Computed values

Task: estimate the r2SCAN+rVV10 result for RhRuTe6 (P-1).
Answer: Fermi-level DOS including spin-orbit effects 0.49 per eV per atom

Task: estimate the DFT (r2SCAN) result for the zirconium copper phosphide Zr6CuP2 (P-62m).
Answer: unscreened plasma energy of the conduction electrons 3.16 eV, minimum unscreened plasma energy over polarizations 2.40 eV, lowest plasmon energy 17.84 eV, solar absorptivity of the opaque material 44 %, VLT (10 nm film) 22 % and hyperbolic spectral bandwidth Δ(ħω) 0.00 eV

Task: estimate the DFT (r2SCAN) result for intermetallic BaCa2Mg (I4/mmm).
Answer: theoretical band-gap energy 0.00 eV

Task: estimate the DFT (r2SCAN) result for intermetallic Ca8NiAu2 (C2/m).
Answer: formation energy per atom -0.31 eV/atom

Task: estimate the r2SCAN+U+rVV10 shifted to the HSE06 gap result for C4H9Li2MoNO9 (C2/m).
Answer: RI at 589 nm (vibration direction 22° from a) 1.70, refractive index nb at 589 nm 1.79 and n (λ = 589 nm, E at 16° to c) 1.80

Task: estimate the DFT (r2SCAN) result for the zirconium chromium nickel carbide Zr2Cr4Ni3C3 (C2/c).
Answer: theoretical band-gap energy 0.00 eV

Q: What does r2SCAN+rVV10 shifted to the HSE06 gap give for the thallium cadmium uranium sulfide Tl2CdUS4 (P2/m)?
A: The refractive index in the long-wavelength limit is 2.64, the high-frequency relative permittivity is 6.95, the 589 nm refractive index is 2.85, the optical birefringence (λ → ∞) is 0.122, the Δn(589 nm) is 0.202 and the photon energy hν at the 1 per micron onset of direct absorption is 2.46 eV.

Q: What does DFT (r2SCAN) give for Y6P5S (C2/m)?
A: The average Bader volume of Y is 15.0 Å³, the average Bader volume of P is 30.6 Å³ and the average Bader volume of S is 28.3 Å³.